According to transition-state theory on r2SCAN+rVV10, Mo(CO)6 adsorbed on a full inhibitor layer of trimethoxy(phenyl)silane (bound by SiPh(OMe)3 + H* → SiC8H11O2* + CH4O; 1.8 per nm²) on a-Al₂O₃ slab with 7.2 surface OH per nm² (in-plane cell area 1.11 nm²) (remark: not checked against measurements; one patch of a glass that a learned potential made; the slab has a lower form; with estimated vibrations) has a Arrhenius activation energy of molecular desorption (250 °C) of 0.50 eV, a log10 of the prefactor of molecular desorption in s⁻¹ (250 °C) of 16.4, a log10 of the rate constant of molecular desorption in s⁻¹ (150 °C) of 10.5, a log10 of the rate constant of molecular desorption in s⁻¹ (250 °C) of 11.6 and a log10 of the rate constant of molecular desorption in s⁻¹ (350 °C) of 12.4.